ReI⁺ formation from gas-phase ReI2 (e⁻ + ReI2 → ReI⁺ + I + 2e⁻) / PBE0-D3(BJ)//ωB97X-D3(BJ) (remark: not checked against measurements) / thermochemical threshold at 0 K: 10.91 eV
gas-phase dissociative ionization e⁻ + GaF3(NHMe2) → GaF3⁺ + HNMe2 + 2 e⁻ / PBE0-D3(BJ)//ωB97X-D3(BJ) (remark: not checked against measurements) / thermochemical threshold at 0 K: 15.46 eV
gas-phase dissociative ionization e⁻ + Zn(NMe2) → Zn + NMe2⁺ + 2 e⁻ / r²SCAN-D4//ωB97X-D3(BJ) (remark: not checked against measurements; a ground state's spin is unsure; the ion is taken intact, though it has a lower isomer) / thermochemical threshold at 0 K: 9.04 eV
the gas-phase ion-pair formation e⁻ + HfF2Cl2 → HfFCl2⁺ + F⁻ + e⁻ / PBE0-D3(BJ)//ωB97X-D3(BJ) (remark: not checked against measurements) / thermochemical threshold at 0 K: 11.36 eV
gas-phase dissociative electron attachment e⁻ + WEtCl5 → WCl5⁻ + C2H5 / PBE0-D3(BJ)//ωB97X-D3(BJ) (remark: not checked against measurements) / thermochemical threshold at 0 K: -2.39 eV
the gas-phase dissociative ionization e⁻ + InF3(thf) → InF2(thf)⁺ + F + 2 e⁻, thf: tetrahydrofuran / B2GP-PLYP-D3(BJ)//ωB97X-D3(BJ) (remark: not checked against measurements) / thermochemical threshold at 0 K: 11.94 eV
electron-impact ion-pair formation from gas-phase VOF giving VO⁺ and F⁻ / B2GP-PLYP-D3(BJ)//ωB97X-D3(BJ) (remark: not checked against measurements) / thermochemical threshold at 0 K: 9.53 eV
gas-phase dissociative electron attachment e⁻ + SbH2(SMe) → SbH2 + SMe⁻ / ωB97M-V//ωB97X-D3(BJ) (remark: not checked against measurements) / thermochemical threshold at 0 K: 0.53 eV
the gas-phase ion-pair formation e⁻ + PH2Ph → PH2⁻ + Ph⁺ + e⁻ / PBE0-D3(BJ)//ωB97X-D3(BJ) (remark: not checked against measurements) / thermochemical threshold at 0 K: 10.51 eV
gas-phase dissociative electron attachment e⁻ + InCpCl2 → InCpCl⁻ (rearranged) + Cl / ωB97M-V//ωB97X-D3(BJ) (remark: not checked against measurements) / thermochemical threshold at 0 K: 0.61 eV
gas-phase EI fragmentation pathway NiHI + e⁻ → NiH + I⁺ + 2e⁻ / PBE0-D3(BJ)//ωB97X-D3(BJ) (remark: not checked against measurements; includes a large, rough spin-orbit shift) / thermochemical threshold at 0 K: 12.70 eV
gas-phase dissociative electron attachment e⁻ + ZrCpCl2 → ZrCpCl + Cl⁻ / CCSD(T)//ωB97X-D3(BJ) (remark: not checked against measurements) / thermochemical threshold at 0 K: 1.62 eV
ReOF3⁻ formation by electron attachment to gas-phase ReOF4 with loss of a neutral fluorine atom / PBE0-D3(BJ)//ωB97X-D3(BJ) (remark: not checked against measurements) / thermochemical threshold at 0 K: 1.83 eV
ReF⁻ formation by electron attachment to gas-phase ReOF with loss of a neutral oxygen atom / PBE0-D3(BJ)//ωB97X-D3(BJ) (remark: not checked against measurements) / thermochemical threshold at 0 K: 5.43 eV
the gas-phase ion-pair formation e⁻ + CF3C≡CF → C3F3⁺ + F⁻ + e⁻, parent molecule: tetrafluoropropyne / PBE0-D3(BJ)//ωB97X-D3(BJ) (remark: not checked against measurements) / thermochemical threshold at 0 K: 9.64 eV
gas-phase ion-pair formation e⁻ + RhMeF → RhF⁻ + CH3⁺ + e⁻ / PBE0-D3(BJ)//ωB97X-D3(BJ) (remark: not checked against measurements; a ground state's spin is unsure) / thermochemical threshold at 0 K: 10.92 eV